First-principles data

Compound, Space group, System, Functional, Result
La(H2PO2)3, P-1, "(001) surface, ending in H2P over O, from the bulk band edges", HSE06, electron affinity 0.6 eV
Bi12SiO20, I23, "O vacancy, site 8c at 0.41 0.41 0.41, in the growth that favours it most", r²SCAN with HSE06 band edges, formation energy with Fermi level at valence band top (charge +2) -3.27 eV; formation energy with Fermi level at valence band top (charge 0) 3.28 eV